Simulation summary

clean TiN (100) facet, reaction Ru(EtCp)(NC4H4) → C11H12NRu* + H* (by C-H scission, on the surface's metal atoms; Ru(EtCp)(NC4H4) = (ethylcyclopentadienyl)(pyrrolyl)ruthenium) at a full inhibitor layer of aniline (bound by aniline → C6H6N* + ½ H2; 4.5 per nm²), less one molecule per cell,, 1.78 nm² surface unit cell / rev-vdW-DF2//r2SCAN+rVV10 (remark: not checked against measurements; other bonds change too) / final-state energy with products adsorbed, relative to reactants at infinite separation 0.36 eV